Computed values

AM05 run on ZrNCl, V_N⁰ in a sheet, 24-atom supercell (remark: doubtful: the moment doesn't fit the electron count, so bands are partly filled on this k-mesh) finished: net μ_spin per cell = 0.556 μB, maximum local spin moment = 0.081 μB
PBE+D3(BJ) run on SrCu₂O₃ (Pmmn), (100) face, 9.9 Å thin film finished: calculated energy gap = 0.00 eV